1. aqueous cleavage of the Hf-O bond of Hf(OH)3-OZr(OH)3 (a cluster model of doped or mixed HfO2) by HF with H3O⁺, extra explicit H2O: 3, etchant: 1 mol/L, preassociated, pathway: metal binds incoming ligand first: PBE0-D3(BJ)/SMD//B3LYP-D4 (remark: this method missed its lab check; another path, with a much lower barrier, may be taken instead; the metal has fewer neighbors than in many solids, so may react far more easily than its film; the metal may hold too few waters; ωB97M-V's barriers on metals are below measured ones; forms with a further bridge, which can be much lower, were left out) Gibbs energy barrier at 25 °C (largest rise from the reactants or any minimum reached first) 63.6 kJ/mol, log10 of the Eyring rate per bond in s⁻¹ (25 °C, 1 mol/L of preassociated etchant) 1.6
2. the aqueous cleavage of the Si-C bond of Si(OSiH3)3-CH3 (a cluster model of a low-k organosilicate) by F⁻ with NH4⁺, 3 further explicit waters, etchant at 1 mol/L, its parts already together, direct path with no adduct: r2SCAN-D4/SMD//B3LYP-D4 (remark: this method missed its lab check) Gibbs energy barrier at 25 °C (largest rise from the reactants or any minimum reached first) 172.4 kJ/mol, log10 of the Eyring rate per bond in s⁻¹ (25 °C, 1 mol/L of preassociated etchant) -17.4
3. the aqueous cleavage of the Si-N bond of Si(NHSiH3)3-NH2 (a cluster model of silicon nitride) by water (helped by NH3), 3 further explicit waters, etchant at 1 mol/L, associative path: LC-ωPBE-D3(BJ)/SMD//B3LYP-D4 (remark: this method missed its lab check; ωB97M-V's Si-N barriers are far below those from measured etch rates) Gibbs energy barrier at 25 °C (largest rise from the reactants or any minimum reached first) 62.9 kJ/mol, log10 of the Eyring rate per bond in s⁻¹ (25 °C, 1 mol/L of etchant) 1.8
4. the aqueous cleavage of the Si-H bond of Si(SiH3)3-H (a cluster model of silicon) by NH2O⁻, 3 further explicit waters, etchant at 1 mol/L, associative path: DLPNO-CCSD(T)/CBS//B3LYP-D4 plus ωB97M-V/SMD solvation (remark: this method missed its lab check) Gibbs energy barrier at 25 °C (largest rise from the reactants or any minimum reached first) 90.4 kJ/mol, log10 of the Eyring rate per bond in s⁻¹ (25 °C, 1 mol/L of etchant) -3.0
5. reaction of the HF2⁻ anion with SiH2(GeH3)–GeH3 (model compound for SiGe) that cleaves the Si–Ge linkage in water, 3 additional explicit water molecules, 1 M etchant, associative mechanism: r2SCAN-D4/SMD//B3LYP-D4 (remark: this method missed its lab check; rough, as its top isn't a saddle; ωB97M-V's barriers for Ge and SiGe are far above those from measured etch rates) Gibbs energy barrier at 25 °C (largest rise from the reactants or any minimum reached first) 78.6 kJ/mol, log10 of the Eyring rate per bond in s⁻¹ (25 °C, 1 mol/L of etchant) -1.0
6. reaction of the HF2⁻ anion with SiF3–OSiF3 (model compound for SiO2) that cleaves the Si–O linkage in water, 3 additional explicit water molecules, 1 M etchant, associative mechanism: ωB97M-V/SMD//B3LYP-D4 (remark: this method missed its lab check; rough, as its top isn't a saddle; a lower path may exist) Gibbs energy barrier at 25 °C (largest rise from the reactants or any minimum reached first) 56.0 kJ/mol, log10 of the Eyring rate per bond in s⁻¹ (25 °C, 1 mol/L of etchant) 3.0, log10 of the second-order Eyring rate constant per bond in L mol⁻¹ s⁻¹ (25 °C, dilute limit) 3.0
7. hydrolytic Si–N scission mediated by aqueous H2SO4 in a Si(NH2)2F-NHSiH3 cluster representing silicon nitride, extra explicit H2O: 3, etchant: 1 mol/L, preassociated, mechanism: associative, path: alternative to lowest found: PBE0-D3(BJ)/SMD//B3LYP-D4 (remark: this method missed its lab check; ωB97M-V's Si-N barriers are far below those from measured etch rates) Gibbs energy barrier at 25 °C (largest rise from the reactants or any minimum reached first) 72.3 kJ/mol
8. breaking of the silicon-silicon bond in SiH2(OH)-SiH2SiH3 (a molecular model of silicon) by HF under aqueous conditions, 3 additional explicit water molecules, 1 M etchant, associative mechanism: LC-ωPBE-D3(BJ)/SMD//B3LYP-D4 (remark: this method missed its lab check) Gibbs energy barrier at 25 °C (largest rise from the reactants or any minimum reached first) 94.1 kJ/mol, log10 of the Eyring rate per bond in s⁻¹ (25 °C, 1 mol/L of etchant) -3.7
9. aqueous oxidation of the Si-Si bond of Si(SiH3)F2-SiH3 (a cluster model of silicon) by H2O2 with H3O⁺, stepwise oxidation mechanism, with 3 additional explicit waters, etchant as a preformed complex at 1 M: LC-ωPBE-D3(BJ)/SMD//B3LYP-D4 (remark: this method missed its lab check) Gibbs energy barrier at 25 °C (largest rise from the reactants or any minimum reached first) 93.8 kJ/mol, log10 of the Eyring rate per bond in s⁻¹ (25 °C, 1 mol/L of preassociated etchant) -3.6
10. reaction of the OH⁻ anion with GeH2(OH)–TeGeH3 (model compound for GeTe) that cleaves the Ge–Te linkage in water, 3 additional explicit water molecules, 1 M etchant, direct pathway without adduct formation: PBE0-D3(BJ)/SMD//B3LYP-D4 (remark: this method missed its lab check) Gibbs energy barrier at 25 °C (largest rise from the reactants or any minimum reached first) 47.8 kJ/mol, log10 of the Eyring rate per bond in s⁻¹ (25 °C, 1 mol/L of etchant) 4.4
11. reaction of the HF2⁻ anion with Ge(OH)3–SiH3 (model compound for SiGe) that cleaves the Ge–Si linkage in water, 3 additional explicit water molecules, 1 M etchant, associative mechanism: ωB97M-V/C-PCM//B3LYP-D4 (remark: this method missed its lab check; ωB97M-V's barriers for Ge and SiGe are far above those from measured etch rates) Gibbs energy barrier at 25 °C (largest rise from the reactants or any minimum reached first) 156.8 kJ/mol, log10 of the Eyring rate per bond in s⁻¹ (25 °C, 1 mol/L of etchant) -14.7
12. the aqueous cleavage of the Si-O bond of SiF3-OB(OH)3⁻ (a cluster model of borosilicate glass) by water, 3 further explicit waters, in pure water, associative path: ωB97M-V/C-PCM//B3LYP-D4 (remark: this method missed its lab check; rough, as its top isn't a saddle) Gibbs energy barrier at 25 °C (largest rise from the reactants or any minimum reached first) 26.8 kJ/mol, log10 of the Eyring rate per bond in s⁻¹ (25 °C, in pure water) 8.1
13. acid hydrolysis of the Si–C bond in Si(OH)2F-CH2SiH3 (a cluster model of SiC or SiCO) by H3O⁺ in aqueous solution, 3 additional explicit water molecules, 1 M etchant, direct pathway without adduct formation: ωB97M-V/SMD//B3LYP-D4 (remark: this method missed its lab check; probably too high, as the hydronium must stay beside the bond) Gibbs energy barrier at 25 °C (largest rise from the reactants or any minimum reached first) 172.2 kJ/mol, log10 of the Eyring rate per bond in s⁻¹ (25 °C, 1 mol/L of etchant) -17.4, log10 of the second-order Eyring rate constant per bond in L mol⁻¹ s⁻¹ (25 °C, dilute limit) -17.4
14. oxidative attack of aqueous HO2⁻ on the Si–Ge bond of the SiF3–GeH3 cluster model of SiGe, with 3 more explicit water molecules and 1 mol dm⁻³ etchant, oxidation in more than one step, not the most favourable route found: ωB97M-V/SMD//B3LYP-D4 (remark: this method missed its lab check; rough, as a constrained structure stands in for a saddle; ωB97M-V's barriers for Ge and SiGe are far above those from measured etch rates) Gibbs energy barrier at 25 °C (largest rise from the reactants or any minimum reached first) 53.0 kJ/mol
15. the aqueous cleavage of the Si-O bond of SiF3-OSiH3 (a cluster model of SiO2) by water (helped by HF), 3 further explicit waters, etchant at 1 mol/L, an alternative to the lowest path found, associative path: PBE0-D3(BJ)/SMD//B3LYP-D4 (remark: this method missed its lab check) Gibbs energy barrier at 25 °C (largest rise from the reactants or any minimum reached first) 54.6 kJ/mol
16. aqueous-phase H2O2 oxidation of the Si(SiH3)(OH)2-SiH3 cluster model of Si at its Si-Si bond, 3 extra explicit H2O, [etchant] = 1 M, multistep oxidation pathway: LC-ωPBE-D3(BJ)/SMD//B3LYP-D4 (remark: this method missed its lab check) Gibbs energy barrier at 25 °C (largest rise from the reactants or any minimum reached first) 106.0 kJ/mol, log10 of the Eyring rate per bond in s⁻¹ (25 °C, 1 mol/L of etchant) -5.8
17. Ge–Si bond oxidation in GeH2(SiH3)-SiH3 (SiGe cluster model) by aqueous H2SO5, 3 extra explicit H2O, preassociated etchant at 1 mol/L, concerted oxidation: LC-ωPBE-D3(BJ)/SMD//B3LYP-D4 (remark: this method missed its lab check; ωB97M-V's barriers for Ge and SiGe are far above those from measured etch rates) Gibbs energy barrier at 25 °C (largest rise from the reactants or any minimum reached first) 147.2 kJ/mol, log10 of the Eyring rate per bond in s⁻¹ (25 °C, 1 mol/L of preassociated etchant) -13.0
18. aqueous cleavage of the Ga-O bond of Ga(OH)2(H2O)-OZn(OH)(H2O)2 (a cluster model of an oxide of In, Ga, Zn or Sn, such as IGZO or ITO) by HF with H3O⁺, extra explicit H2O: 3, etchant: 1 mol/L, preassociated, pathway: metal binds incoming ligand first: ωB97M-V/C-PCM//B3LYP-D4 (remark: this method missed its lab check; the metal has fewer neighbors than in many solids, so may react far more easily than its film; the metal may hold too few waters; ωB97M-V's barriers on metals are below measured ones; forms with a further bridge, which can be much lower, were left out) Gibbs energy barrier at 25 °C (largest rise from the reactants or any minimum reached first) 69.9 kJ/mol, log10 of the Eyring rate per bond in s⁻¹ (25 °C, 1 mol/L of preassociated etchant) 0.6
19. aqueous cleavage of the Si-H bond of Si(OSiH3)2(SiH3)-H (a cluster model of silicon's native oxide) by F⁻, 3 additional explicit water molecules, 1 M etchant, associative mechanism: PBE0-D3(BJ)/SMD//B3LYP-D4 (remark: this method missed its lab check) Gibbs energy barrier at 25 °C (largest rise from the reactants or any minimum reached first) 65.1 kJ/mol, log10 of the Eyring rate per bond in s⁻¹ (25 °C, 1 mol/L of etchant) 1.4
20. reaction of the OH⁻ anion with Al(OH)F(H2O)–OAl(OH)2(H2O) (model compound for Al2O3) that cleaves the Al–O linkage in water, hydrolytic pathway, 1 M etchant, 3 added explicit waters: ωB97M-V/SMD//B3LYP-D4 (remark: this method missed its lab check; the metal has fewer neighbors than in many solids, so may react far more easily than its film; the metal may hold too few waters; ωB97M-V's barriers on metals are below measured ones; forms with a further bridge, which can be much lower, were left out) Gibbs energy barrier at 25 °C (largest rise from the reactants or any minimum reached first) 31.0 kJ/mol, log10 of the Eyring rate per bond in s⁻¹ (25 °C, 1 mol/L of etchant) 7.4
21. hydrolytic Si–N scission mediated by aqueous H3PO4 in a Si(NH2)2F-NH2 cluster representing silicon nitride, 3 additional explicit water molecules, 1 M etchant, associative mechanism: ωB97M-V/SMD//B3LYP-D4 (remark: this method missed its lab check; ωB97M-V's Si-N barriers are far below those from measured etch rates) Gibbs energy barrier at 25 °C (largest rise from the reactants or any minimum reached first, even off the path) 99.4 kJ/mol, log10 of the Eyring rate per bond in s⁻¹ (25 °C, 1 mol/L of etchant) -4.6
22. HF attack on Ga(OH)2(H2O)–OZn(OH)(H2O)2 with rupture of the Ga–O bond in aqueous solution (molecular model of indium, gallium, zinc or tin oxides such as IGZO or ITO), 3 additional explicit H₂O, etchant at 1 mol L⁻¹, path starting with binding of the new group at the metal center: r2SCAN-D4/SMD//B3LYP-D4 (remark: this method missed its lab check; the metal has fewer neighbors than in many solids, so may react far more easily than its film; the metal may hold too few waters; ωB97M-V's barriers on metals are below measured ones; forms with a further bridge, which can be much lower, were left out) Gibbs energy barrier at 25 °C (largest rise from the reactants or any minimum reached first) 27.1 kJ/mol, log10 of the Eyring rate per bond in s⁻¹ (25 °C, 1 mol/L of etchant) 8.0
23. aqueous cleavage of the Si-N bond of SiH-NH at a corner of the cage Si4(NH)6, whose other corners bear H (a cluster model of silicon nitride) by water, neat H₂O, 3 added explicit H₂O, direct route other than the lowest-lying one located, no intermediate adduct: PBE0-D3(BJ)/SMD//B3LYP-D4 (remark: this method missed its lab check; ωB97M-V's Si-N barriers are far below those from measured etch rates) Gibbs energy barrier at 25 °C (largest rise from the reactants or any minimum reached first) 71.4 kJ/mol
24. aqueous cleavage of the Si-O bond of Si(CH3)3-OSi(OH)3 (a cluster model of a silylated oxide or low-k film) by acetic acid, 3 additional explicit water molecules, 1 M etchant, associative mechanism: ωB97M-V/SMD//B3LYP-D4 (remark: this method missed its lab check) Gibbs energy barrier at 25 °C (largest rise from the reactants or any minimum reached first) 117.5 kJ/mol, log10 of the Eyring rate per bond in s⁻¹ (25 °C, 1 mol/L of etchant) -7.8, log10 of the second-order Eyring rate constant per bond in L mol⁻¹ s⁻¹ (25 °C, dilute limit) -7.8
25. Si–C bond-breaking reaction of Si(CH2SiH3)(OH)2-CH2SiH3 (a cluster modeling SiC or SiCO) with HF2⁻ in water, 3 further explicit waters, etchant at 1 mol/L, an alternative to the lowest path found, dissociative path: ωB97M-V/SMD//B3LYP-D4 (remark: this method missed its lab check; rough, as a constrained structure stands in for a saddle) Gibbs energy barrier at 25 °C (largest rise from the reactants or any minimum reached first) 165.5 kJ/mol
26. the aqueous cleavage of the Si-N bond of Si(NH2)2-NH in the ring Si(NH2)2NH(SiH2NH)2 (a cluster model of silicon nitride) by acid hydrolysis with H3O⁺, 3 further explicit waters, etchant at 1 mol/L, associative path: LC-ωPBE-D3(BJ)/SMD//B3LYP-D4 (remark: this method missed its lab check; probably overstates the barrier, as another protonated group would leave first; another path, with a much lower barrier, may be taken instead; ωB97M-V's Si-N barriers are far below those from measured etch rates) Gibbs energy barrier at 25 °C (largest rise from the reactants or any minimum reached first) 64.5 kJ/mol, log10 of the Eyring rate per bond in s⁻¹ (25 °C, 1 mol/L of etchant) 1.5
27. aqueous cleavage of the Si-Si bond of SiH2(OH)-SiH2PH2 (a cluster model of phosphorus-doped silicon) by HF, 3 additional explicit water molecules, 1 M etchant, associative mechanism: ωB97M-V/C-PCM//B3LYP-D4 (remark: this method missed its lab check) Gibbs energy barrier at 25 °C (largest rise from the reactants or any minimum reached first) 90.8 kJ/mol, log10 of the Eyring rate per bond in s⁻¹ (25 °C, 1 mol/L of etchant) -3.1
28. Si–H bond scission by OH⁻(aq) in the SiGe model cluster SiH2(GeH3)–H, 3 additional explicit waters, etchant concentration 1 mol/L, associative mechanism, alternative to the lowest-energy path located: DLPNO-CCSD(T)/CBS//B3LYP-D4 plus ωB97M-V/SMD solvation (remark: this method missed its lab check) Gibbs energy barrier at 25 °C (largest rise from the reactants or any minimum reached first) 92.3 kJ/mol
29. hydrolytic cleavage of Si–H by liquid water in the Si(GeH3)2(OH)–H cluster representing SiGe, neat H₂O, 3 added explicit H₂O, direct route other than the lowest-lying one located, no intermediate adduct: r2SCAN-D4/SMD//B3LYP-D4 (remark: this method missed its lab check) Gibbs energy barrier at 25 °C (largest rise from the reactants or any minimum reached first) 87.6 kJ/mol
30. the aqueous cleavage of the Si-N bond of Si(NHSiH3)2(OH)-NHSiH3 (a cluster model of silicon nitride) by H3PO4 with H3O⁺, 3 further explicit waters, etchant at 1 mol/L, its parts already together, an alternative to the lowest path found, associative path: r2SCAN-D4/SMD//B3LYP-D4 (remark: this method missed its lab check; ωB97M-V's Si-N barriers are far below those from measured etch rates) Gibbs energy barrier at 25 °C (largest rise from the reactants or any minimum reached first) 38.3 kJ/mol
31. reaction of the HF2⁻ anion with NbO(OH)2–ONbO(OH)2 (model compound for Nb2O5) that cleaves the Nb–O linkage in water, 3 additional explicit H₂O, etchant at 1 mol L⁻¹, path starting with binding of the new group at the metal center: LC-ωPBE-D3(BJ)/SMD//B3LYP-D4 (remark: this method missed its lab check; the metal has fewer neighbors than in many solids, so may react far more easily than its film; the metal may hold too few waters; ωB97M-V's barriers on metals are below measured ones; forms with a further bridge, which can be much lower, were left out) Gibbs energy barrier at 25 °C (largest rise from the reactants or any minimum reached first) 43.4 kJ/mol, log10 of the Eyring rate per bond in s⁻¹ (25 °C, 1 mol/L of etchant) 5.2
32. H3PO4-induced splitting of the Si–N bond in a water-solvated silicon nitride cluster (Si(NHSiH3)(OH)2-NHSiH3), 3 additional explicit water molecules, 1 M etchant, associative mechanism: ωB97M-V/SMD//B3LYP-D4 (remark: this method missed its lab check; ωB97M-V's Si-N barriers are far below those from measured etch rates) Gibbs energy barrier at 25 °C (largest rise from the reactants or any minimum reached first) 42.8 kJ/mol, log10 of the Eyring rate per bond in s⁻¹ (25 °C, 1 mol/L of etchant) 5.3, log10 of the second-order Eyring rate constant per bond in L mol⁻¹ s⁻¹ (25 °C, dilute limit) 5.3